Computed values

According to r2SCAN+rVV10, tin replacing antimony in antimonselite (Sb2Se3) (Wyckoff position 4c, coordinated by 5 Se at an average distance of 2.84 Å) has a number of singly occupied orbitals in the 0 charge state of 1 and a number of singly occupied orbitals in the -1 charge state of 0.0. According to r2SCAN+rVV10, interstitial iron in 3R-InSe (remark: a lower state may be missing) has a number of singly occupied orbitals in the +2 charge state of 4, a number of singly occupied orbitals in the +1 charge state of 3, a number of singly occupied orbitals in the 0 charge state of 2, a Fe site-projected magnetic moment inside the PAW augmentation sphere, defect charge +2 of 3.47 μB, a Fe site-projected magnetic moment inside the PAW augmentation sphere, defect charge +1 of 2.89 μB and a Fe site-projected magnetic moment inside the PAW augmentation sphere, defect charge 0 of 2.18 μB. According to r2SCAN+rVV10, Pt on Ge's site in Ge4Se3S (P-1) (an ordered alloy, on the 2i site with 1 S + 2 Se neighbours at a mean 2.53 Å) (remark: the spin is unsure) has a number of singly occupied orbitals in the +1 charge state of 1, a number of singly occupied orbitals in the 0 charge state of 0.0, a number of singly occupied orbitals in the -2 charge state of 0.0 and a Pt site-projected magnetic moment inside the PAW augmentation sphere, defect charge +1 of 0.29 μB. According to r²SCAN, nickel replacing silicon in Si2CN4 (Aea2) has a number of singly occupied orbitals in the -1 charge state of 3, a number of singly occupied orbitals in the -2 charge state of 2, a Ni site-projected magnetic moment inside the PAW augmentation sphere, defect charge -1 of 1.82 μB and a Ni site-projected magnetic moment inside the PAW augmentation sphere, defect charge -2 of 1.58 μB. According to r²SCAN, cadmium replacing boron in c-BAs has a number of singly occupied orbitals in the 0 charge state of 1, a number of singly occupied orbitals in the -1 charge state of 0.0 and a Cd site-projected magnetic moment inside the PAW augmentation sphere, defect charge 0 of 0.07 μB. At the r²SCAN level, interstitial phosphorus in MgZnO2 (Pmc21) (chemically ordered alloy) (remark: the spin is unsure; a lower state may be missing) shows a number of singly occupied orbitals in the +5 charge state of 0.0, a number of singly occupied orbitals in the +3 charge state of 0.0, a number of singly occupied orbitals in the +1 charge state of 0.0, a number of singly occupied orbitals in the 0 charge state of 1 and a number of singly occupied orbitals in the -1 charge state of 0.0. According to r²SCAN, nickel replacing gallium in Ga3AlP4 (P-43m) (chemically ordered alloy) has a number of singly occupied orbitals in the 0 charge state of 3, a number of singly occupied orbitals in the -1 charge state of 2, a number of singly occupied orbitals in the -2 charge state of 1, a Ni site-projected magnetic moment inside the PAW augmentation sphere, defect charge 0 of 1.31 μB, a Ni site-projected magnetic moment inside the PAW augmentation sphere, defect charge -1 of 1.16 μB and a Ni site-projected magnetic moment inside the PAW augmentation sphere, defect charge -2 of 0.69 μB. At the r²SCAN level, palladium replacing aluminum in InAl3P4 (P-43m) (chemically ordered alloy) (remark: the spin is unsure) shows a number of singly occupied orbitals in the +2 charge state of 1, a number of singly occupied orbitals in the +1 charge state of 0.0, a number of singly occupied orbitals in the 0 charge state of 1, a number of singly occupied orbitals in the -2 charge state of 1, a Pd site-projected magnetic moment inside the PAW augmentation sphere, defect charge +2 of 0.19 μB and a Pd site-projected magnetic moment inside the PAW augmentation sphere, defect charge 0 of 0.28 μB.